Crystal	Space group	Case	Theory	Remark	Magnetic moment [μB per atom]
CaNiO3	I4/mcm, tetragonal	-	GGA-PBEsol	-	0.08
Ce2Ni2Sn	Immm, orthorhombic	-	PBEsol+SOC	-	0.11
Ta2MoMn	P4/mmm, tetragonal	(110) slab, 4.4 Å thick	GGA-PBEsol	-	0.34
Pt2Ni3	I4/mmm	-	GGA-PBEsol	-	0.51
Zr3Ti2Zn	-	(110)-cut slab, around 9 angstroms thick, outermost titanium swapped out for hafnium	GGA-PBEsol	doubtful	0.12
CoAgCu4	P4mm, tetragonal	(110) slab, 5.5 Å thick	WC	-	0.28
Co2P2O7	P21/c	-	HSE06 hybrid DFT	not the ground state	0.55
Fe6PtPdNi2	P4mm	-	GGA-PBEsol	-	1.82
Cr2GaN	R3m, rhombohedral	(11-20) slab, 8.5 Å thick	HSE06 hybrid DFT	-	1.22
ErCuAl	P-62m, hexagonal	(10-10) slab, 6.0 Å thick	GGA-PBEsol	-	0.80
NiWO4	P21/c	-	r2SCAN meta-GGA	-	0.33
RbCo3O6	C2/m, monoclinic	(010) slab, 8.4 Å thick	HSE06 hybrid DFT	-	0.40
Co4Pt3Pd2Ni	P4/mmm	-	r2SCAN meta-GGA	-	1.09
CaFeNiSi2	I-4m2, tetragonal	(100) slab, 5.8 Å thick	PBEsol+SOC	-	0.28
IrCo	I41/amd, tetragonal	(001) slab, 5.6 Å thick	HISS	-	1.76
CuAuO2	P63/mmc, hexagonal	(10-10) slab, 12.9 Å thick	optPBE-vdW	-	0.10